{"formula": "amorphous Al2O3 with no surface termination", "case": "one impact of a neutral 35 eV Ar atom, normal-incidence trajectory aimed 0.1 Å off the highest atom (O), 0.10 Å from O at the top and 1.49 Å from Al at depth 0.5 Å below the top, slab at 0 K, at the moment the force on the projectile is greatest", "xc": "r2SCAN molecular dynamics", "remark": "one trajectory, not a mean; a learned potential made the glass", "force felt by the impacting particle [eV/Å]": 26.9, "separation between the projectile and its nearest O neighbour [Å]": 1.49, "height of the topmost host atom minus that of the projectile [Å]": -1.10}